Simulation summary

Formula; Space group; Case; Method; Remark; Result; experiment
Rb3VOSe3; Pnma, orthorhombic; -; r2SCAN+rVV10; -; E_f -1.57 eV per atom; -
MgAlSbTe; Pmn21, orthorhombic; -; HSEsol; -; E_f -0.59 eV per atom; -
Zn15GeSe16; I-43m, cubic; -; HSE06 hybrid DFT; -; "theoretical band gap with SOC 1.48 eV; mass density 5.08 g/cm^3; energy above the lowest-energy combination of other phases 38 meV atom⁻¹"; -
ordered PdGa0.25Al0.75; R3, rhombohedral; -; r2SCAN meta-GGA; -; net spin moment 0.00 μ_B/atom; -
GaZr4N4; Cmcm, orthorhombic; -; r2SCAN meta-GGA; -; E_f -1.66 eV per atom; -
Hf21TlC14Sb13N; R3; -; r2SCAN meta-GGA; -; E_f -0.81 eV per atom; -
Mg2SbN3; C2/c, monoclinic; -; r2SCAN meta-GGA; -; "mass density 5.53 g/cm^3; energy above the lowest-energy combination of other phases 36 meV atom⁻¹; energy of cohesion 3.89 eV per atom"; -
LiLaNd3AlO8; Amm2, orthorhombic; -; GW (G0W0 from r2SCAN); 4f levels left out; theoretical band gap 4.46 eV; -
Y2CdSe4; Imma; -; r2SCAN+rVV10; -; "mass density 5.39 g/cm^3; energy above the lowest-energy combination of other phases 70 meV atom⁻¹; energy of cohesion 4.68 eV per atom"; -
wurtzite BeTe; P63mc, hexagonal; -; HSE06 hybrid DFT; -; theoretical band gap 2.92 eV; BeTe (F-43m): band gap 2.8 eV (indirect)
Lu2I2Cl; C2/m, monoclinic; (40-3)-oriented surface; r2SCAN+rVV10; -; ionization potential 4.14 eV; -
CoTe3; R-3, rhombohedral; -; r2SCAN meta-GGA; -; "maximum local magnetic moment 1.58 Bohr magnetons; saturation magnetisation μ_0M_s 0.19 T; absolute DOS spin polarization at EF 72 %; E(lowest non-FM order) − E(FM) 23 meV per magnetic atom"; -
FeOCl-type TiNI; -; -; rev-vdW-DF2; -; net spin moment 0.00 μ_B/atom; -
BeZnGe2As4; P-42c, tetragonal; -; r2SCAN meta-GGA; -; "mass density 5.09 g/cm^3; energy above the lowest-energy combination of other phases 23 meV atom⁻¹; energy of cohesion 3.27 eV per atom"; -
V4Mn5Co; P2/m; -; r2SCAN meta-GGA; -; net spin moment 0.00 μ_B/atom; -
KCdAlP2; P2/m, monoclinic; (11-2)-oriented surface; r2SCAN meta-GGA; -; specific surface energy 0.49 J m⁻²; -